Simulation summary

formula, space group, theory, bulk modulus B [GPa]
Sr2InTaO6, R3, r²SCAN, 123
Mo2CoP2, Pnma, r²SCAN, 233
Re5FeB2, Amm2, r²SCAN, 347
TiVCSe, P-3m1, GGA-PBE, 168